{"compound": "4H-silicon carbide", "system": "boron–gallium defect pair (B_Si–Ga_Si), 4H structure, charge state 0, at the silicon site coordinated by 4 carbon atoms at 1.89 to 1.90 Å", "method": "r2SCAN", "remark": "such values missed their lab check", "initial-state Si 2p binding-energy shift from the perfect crystal (one atom 2.7 Å from the defect's centre) [eV]": 0.00, "initial-state C 1s binding-energy shift from the perfect crystal (one atom 3.3 Å from the defect's centre) [eV]": -0.21, "initial-state C 1s binding-energy shift from the perfect crystal (one atom 3.4 Å from the defect's centre) [eV]": 0.83, "initial-state Si 2p binding-energy shift from the perfect crystal (mean over 2 atoms 3.4 Å from the defect's centre) [eV]": -0.09, "initial-state Si 2p binding-energy shift from the perfect crystal (one atom 4.0 Å from the defect's centre) [eV]": -0.02, "initial-state Si 2p binding-energy shift from the perfect crystal (one atom 4.1 Å from the defect's centre) [eV]": -0.08}